At the HSE06@PBE level, the (0001) surface of beta-Ge3N4 (space group P63/m) (6.2 Å film) shows an ionization potential of 7.04 eV.
At the DFT (r2SCAN) level, a (110) slab of ordered NiGe0.5Si0.5 (space group Pmm2) (9.1 Å film) shows a work function of 4.74 eV.